Simulation summary

Mg$_2$SeS in R$\bar{3}$m
functional: r²SCAN
ion-clamped dielectric constant: 5.33
ε$_{ionic}$: 10.7
n: 2.31
birefringence: 0.009
normal-incidence reflectivity from ε$_∞$: 0.157
optical polarizability: 10.7 Å³ per formula unit

CuCo$_4$GaS$_8$ in F$\bar{4}$3m
functional: r²SCAN
ion-clamped dielectric constant: 14.0
ε$_{ionic}$: 0.62
n: 3.74
birefringence: 0.000
normal-incidence reflectivity from ε$_∞$: 0.335
optical polarizability: 42.0 Å³ per formula unit

α-titanium nitride iodide
functional: HSE06
ion-clamped dielectric constant: 8.12
n: 2.85
birefringence: 0.850
normal-incidence reflectivity from ε$_∞$: 0.231
optical polarizability: 10.5 Å³ per formula unit

MgGa2S4 in C2/c
functional: r²SCAN
ion-clamped dielectric constant: 5.15
ε$_{ionic}$: 4.13
n: 2.27
birefringence: 0.078
normal-incidence reflectivity from ε$_∞$: 0.151
optical polarizability: 20.4 Å³ per formula unit